Simulation summary

Task: estimate the DFT (r2SCAN) result for Hg2SnGeP4 [I-4, No. 82].
Answer: ΔEf -0.01 eV/atom

Q: What does DFT (r2SCAN) give for BaLu2As2 [I4/mmm, No. 139] (on the lattice of BaSc2As2)?
A: The electron-phonon resistivity at 300 K is 70.0 uOhm cm.

Task: estimate the DFT (r2SCAN) result for YPd3P [I4mm].
Answer: C33 219.9 GPa, C44 48.92 GPa, νH 0.360, longitudinal acoustic velocity (polycrystalline average) 4.905 km s⁻¹, vt (polycrystal) 2.296 km s⁻¹ and θD from the mean sound velocity 297.8 K

Task: estimate the DFT-PBEsol result for In2BiTe [R-3m, No. 166].
Answer: theoretical band gap 0.00 eV